Simulation summary

crystal & space group & case & theory & remark & result & experimental value \\
\hline
TiMo3Al2C2 & P3m1 & neutral Ti vacancy, 32-atom cell & GGA-PBEsol & - & average outward movement of the atoms coordinating the defect site -0.025 Å; displacement d$_{max}$ of the most displaced host atom 0.106 Å & - \\
white tin (Sn) & - & - & rSCAN & - & calculated bandgap 0.0 eV & band gap = 0 eV (a metal, no gap) \\
monoclinic ZnCd$_{2}$Hg$_{3}$S$_{3}$Te$_{3}$ (010) surface & Cm, monoclinic & 13.0 Å thin film & r2SCAN+rVV10 & doubtful: it includes the strain energy of another functional's geometry & surface formation energy 0.3 J m⁻² & - \\
hexagonal Rb$_{3}$Cr$_{2}$Cl$_{9}$ (rubidium chromium chloride) & P6$_{3}$/mmc, hexagonal & bromine on the chlorine site (4-fold site), 1 out of 18 & LDA & - & total spin magnetic moment of the cell 12 μ_B; largest single-site spin moment (m$_{max}$) 3.018 μ_B & - \\
orthorhombic GaAl$_{2}$F$_{9}$ (gallium aluminum fluoride) & Cmmm, orthorhombic & oxygen on the fluorine site (site 4 of 4), 1 out of 18 & r²SCAN & - & unit-cell parameter a 5.179 Å; b-axis length 15.54 Å; c lattice constant 3.664 Å; mean distance between the dopant and its 2 nearest neighbours 1.841 Å; ΔV/V (per-atom volumes) 0.604 % & - \\
tetragonal ordered Sc$_{0.5}$Al$_{0.5}$N (110) surface & P4/mmm, tetragonal & 4.3 Å thin film & GGA-PBEsol & - & electron affinity (EA) 2.5 eV & - \\
trigonal HfWC (hafnium tungsten carbide) & P3m1, trigonal & (11$\bar{2}$0) face, 4.6 Å thin film & PET-OMat-S (machine-learned potential) & - & surface formation energy 2.7 J m⁻² & - \\
cubic ordered Mg$_{0.75}$Zn$_{0.25}$O & Pm$\bar{3}$m, cubic & neutral magnesium-on-zinc antisite, 32-atom supercell, referenced to the pure elements & GGA-PBEsol & - & defect formation energy -2.8 eV & - \\
orthorhombic PdNiGe$_{2}$ (palladium nickel germanide) & Pmc2$_{1}$, orthorhombic & (010) face, 18.0 Å thin film & r²SCAN & - & surface formation energy 1.6 J m⁻² & - \\
orthorhombic CsI$_{3}$ (cesium iodide) & Pnma, orthorhombic & (001) face, 5.0 Å thin film & HSE06@PBE & - & ionization potential (IP) 6.7 eV & - \\
lautite (CuAsS) & Pnma & (100) surface, 16.9 Å film & r²SCAN & - & avg. NN distance r$_{NN}$ 2.255 Å; vertical distance between the film's topmost and bottommost nuclei 15.26 Å; minimum atomic pair distance r$_{min}$ 2.217 Å & - \\
orthorhombic InAlAsSb & Pmm2, orthorhombic & neutral antimony-on-aluminum antisite, simulation box of 32 atoms & GGA-PBE & - & average outward movement of the atoms coordinating the defect site 0.230 Å; displacement d$_{max}$ of the most displaced host atom 0.366 Å & - \\